First-principles data

crystal; method; remark; result
a-Hf0.8Ta0.15Zr0.05Ox; r²SCAN+rVV10; "a learned potential made the glass; this method failed its lab check; its conductivities tend to be low"; 600 K thermal conductivity by the Allen-Feldman (AF) method 1.00 W/m·K
amorphous silicon aluminum oxynitride (Si0.78Al0.22O1.351N0.359); r²SCAN+rVV10; a learned potential made the glass; "harmonic lattice specific heat C_V at 100 K 0.233 J/(g K); harmonic lattice specific heat C_V at 150 K 0.390 J/(g K); harmonic lattice specific heat C_V at 200 K 0.525 J/(g K); harmonic lattice specific heat C_V at 250 K 0.639 J/(g K); harmonic lattice specific heat C_V at room temperature 0.735 J/(g K); harmonic lattice specific heat C_V at 400 K 0.879 J/(g K)"